Calculated properties

Calculations on ScPt₅Zn₄ (space group P4/mmm) with DFT-PBEsol yield a N(E) within ~0.2 eV of E_F of 0.321 states/eV per atom, a polycrystalline shear modulus in the Voigt-Reuss-Hill approximation of 73.59 GPa, a Young's modulus (Voigt–Reuss–Hill average) of 195.8 GPa, an elastic constant C11 of 304.8 GPa, an elastic constant C12 of 114.1 GPa and an elastic constant C13 of 163.6 GPa.
Calculations on the (110) surface plane of MoPt₅Cu₄ (space group P4/mmm) (3.9 Å film) with DFT-r2SCAN yield a N(E) within ~0.2 eV of E_F of 0.995 states/eV per atom.
Calculations on the (100) surface of NiIn2 (space group Fddd) (7.9 Å film) with DFT-r2SCAN yield a N(E) within ~0.2 eV of E_F of 0.483 states/eV per atom.
With DFT-PBEsol, we obtain for Ta₃V₂C₅ (space group C2/m) a N(E) within ~0.2 eV of E_F of 0.348 states/eV per atom, a polycrystalline shear modulus in the Voigt-Reuss-Hill approximation of 218.3 GPa, a Young's modulus (Voigt–Reuss–Hill average) of 531.6 GPa, a ν_H of 0.218, a v_L (polycrystal) of 7.259 km/s and an isotropic aggregate V_S of 4.361 km/s.
With DFT-r2SCAN, we obtain for ScPdAg (space group Cmcm) a N(E) within ~0.2 eV of E_F of 0.465 states/eV per atom.
With vdW-DF2, we obtain for Pd₂CuAl (space group I4/mmm) a N(E) within ~0.2 eV of E_F of 0.243 states/eV per atom and a mean carrier speed at the Fermi energy of 9.958 10⁵ m/s.
With r2SCAN+rVV10, we obtain for an ultrathin sheet of MnSeTe (space group P3m1) (2 layers) a N(E) within ~0.2 eV of E_F of 0.378 states/eV per atom, a spin polarisation in the vicinity of the Fermi level of 77.94 % and a largest local magnetic moment (spin contribution) of 3.558 μB.
Calculations on the (112̄0) surface plane of Zr₃N (space group R3̄c) (14.0 Å film) with vdW-DF-cx yield a N(E) within ~0.2 eV of E_F of 0.845 states/eV per atom.
Calculations on the (110) surface plane of TiWCr₂N₂ (space group P4mm) (6.2 Å film) with DFT-r2SCAN yield a N(E) within ~0.2 eV of E_F of 0.563 states/eV per atom.
Calculations on the (101̄0) surface plane of PdNi₅ (space group P3̄m1) (4.4 Å film) with DFT-PBEsol yield a N(E) within ~0.2 eV of E_F of 1.846 states/eV per atom, a spin polarisation in the vicinity of the Fermi level of -80.37 % and a largest local magnetic moment (spin contribution) of 0.858 μB.
With DFT-PBEsol, we obtain for the (112̄0) surface plane of BaPd₂Ge (space group P6₃/mmc) (4.4 Å film) (remark: doubtful) a N(E) within ~0.2 eV of E_F of 0.362 states/eV per atom.
With BEEF-vdW, we obtain for the (110) surface plane of Ti₂TaFe (space group P4/mmm) (6.3 Å film) a N(E) within ~0.2 eV of E_F of 0.916 states/eV per atom.
With DFT-r2SCAN, we obtain for the (010) surface plane of ordered Rb₀.₅K₀.₅PtO₂ (space group Amm2) (4.7 Å film) a N(E) within ~0.2 eV of E_F of 0.508 states/eV per atom.
With DFT-PBEsol, we obtain for the (001) surface plane of Co₄InS₈ (space group F4̄3m) (14.4 Å film) a N(E) within ~0.2 eV of E_F of 0.514 states/eV per atom.
Calculations on the (001) surface plane of FeAl (space group Imma) (16.3 Å film) with DFT-r2SCAN (remark: doubtful: the cells may differ in a second way, such as a distortion that only some of them made, so their differences needn't come from the stated change) yield a N(E) within ~0.2 eV of E_F of 0.466 states/eV per atom.
With DFT-HSE06, we obtain for a (100) film of Au2Cu8Ge (about 13 Å thick (on the ordered crystal's own axes), with Hg for the outermost Au) a N(E) within ~0.2 eV of E_F of 0.295 states/eV per atom.
With vdW-DF-C09, we obtain for the (110) surface plane of Fe₃CoNi (space group P4mm) (5.2 Å film) a N(E) within ~0.2 eV of E_F of 1.115 states/eV per atom, a spin polarisation in the vicinity of the Fermi level of -58.10 % and a largest local magnetic moment (spin contribution) of 2.977 μB.
With DFT-HSE06, we obtain for the (101) surface plane of ScTi₂Ru₃ (space group P4/mmm) (11.7 Å film) a N(E) within ~0.2 eV of E_F of 0.286 states/eV per atom.
With r2SCAN+rVV10, we obtain for the (010) surface of RuRh2Co2Al5 (space group Cm) (4.1 Å film) a N(E) within ~0.2 eV of E_F of 0.473 states/eV per atom, a spin polarisation in the vicinity of the Fermi level of 5.12 % and a largest local magnetic moment (spin contribution) of 1.675 μB.
With DFT-HSE06, we obtain for the (112̄0) surface plane of CoAg (space group P3m1) (8.1 Å film) (remark: doubtful: the cells may be in different spin or electronic states, so their differences needn't come from the stated change) a N(E) within ~0.2 eV of E_F of 0.262 states/eV per atom, a spin polarisation in the vicinity of the Fermi level of -9.57 % and a largest local magnetic moment (spin contribution) of 2.218 μB.
With MS-B86bl, we obtain for the (010) surface plane of La₂CoAg (space group P2₁/m) (8.9 Å film) a N(E) within ~0.2 eV of E_F of 0.828 states/eV per atom.
Calculations on the (110) surface plane of La₂AgCu (space group P4/mmm) (7.9 Å film) with DFT-r2SCAN yield a N(E) within ~0.2 eV of E_F of 1.036 states/eV per atom.
Calculations on the (100) surface of MgCu5 (space group C2/m) (15.5 Å film) with r2SCAN+D3(BJ)-ATM yield a N(E) within ~0.2 eV of E_F of 0.289 states/eV per atom.
Calculations on the (112̄0) surface plane of Ti₂Ni₃Si₄ (space group P3̄m1) (3.8 Å film) with DFT-HSE06 yield a N(E) within ~0.2 eV of E_F of 0.462 states/eV per atom.